calcium bromide fluoride (F$\bar{4}$3m)
functional: PET-MAD-S 1.6 (machine-learned potential)
remark: doubtful: the cell and its end members may not have kept one structure
ΔH$_{mix}$ relative to CaF$_2$ (Fm$\bar{3}$m) and CaBr$_2$ (Fm$\bar{3}$m): 325.4 meV atom⁻¹